Calculated properties

## Ca2YCu2Si2S in R-3m
DFT-r2SCAN results
density: 3.90 g/cm³
energy above competing phases: 42 meV/atom
cohesive energy: 4.57 eV/atom
states at Fermi level: 0.22 per eV per atom

## Sr5CaAs4 in Fdd2
r2SCAN+rVV10 results
density: 4.15 g/cm³
cohesive energy: 3.75 eV/atom

## Os3PtCu in P-3m1
DFT-r2SCAN results
density: 19.84 g/cm³
cohesive energy: 6.77 eV/atom
states at Fermi level: 0.56 per eV per atom

## TlMnBr3 in Cmcm
r2SCAN+U+rVV10 results
density: 5.87 g/cm³
energy above competing phases: 12 meV/atom
observed: TlMnBr3 (NH4CdCl3 type, Pnma): density 5.73 g/cm³ (298 K, pycnometry)

## MgGeN2 in I-42d
DFT-r2SCAN results
density: 4.43 g/cm³
energy above competing phases: 27 meV/atom
cohesive energy: 4.50 eV/atom
observed: MgGeN2 (Pna21): density 4.41 g/cm³ (X-ray density, X-ray powder diffraction)

## ScRu4Ga4 in I4/mmm
DFT-r2SCAN results
density: 8.66 g/cm³
energy above competing phases: 194 meV/atom
cohesive energy: 4.79 eV/atom
states at Fermi level: 0.73 per eV per atom

## Sr3LaGa2Ir2As2O6 in P4mm
DFT-r2SCAN results
density: 7.86 g/cm³
energy above competing phases: 108 meV/atom
cohesive energy: 5.34 eV/atom
states at Fermi level: 0.20 per eV per atom

## RhSnSbO6 in Cmmm
DFT-r2SCAN results
density: 7.06 g/cm³
energy above competing phases: 11 meV/atom
cohesive energy: 4.63 eV/atom

## wurtzite BeSe
DFT-r2SCAN results
density: 4.24 g/cm³
energy above competing phases: 7 meV/atom
cohesive energy: 4.09 eV/atom
observed: BeSe (F-43m): cohesive energy 725 kJ/mol, or 3.76 eV per atom (heats of formation); BeSe (sphalerite, F-43m): density 4.315 g/cm³

## ScMoBC in Cmcm
DFT-PBEsol results
density: 6.06 g/cm³
states at Fermi level: 0.29 per eV per atom

## monazite-type CaSO4
r2SCAN+rVV10 results
density: 3.23 g/cm³
energy above competing phases: 7 meV/atom
cohesive energy: 5.22 eV/atom
observed: CaSO4 (CaSO4 II (anhydrite), Cmcm): density 2.96 g/cm³; CaSO4 (Cmcm): cohesive energy 2887.8 kJ/mol (298.15 K, enthalpy of atomisation at 298 K)

## Mg3Si(BO3)2(CO3)2 in C2
r2SCAN+rVV10 results
density: 3.13 g/cm³
energy above competing phases: 135 meV/atom
cohesive energy: 6.06 eV/atom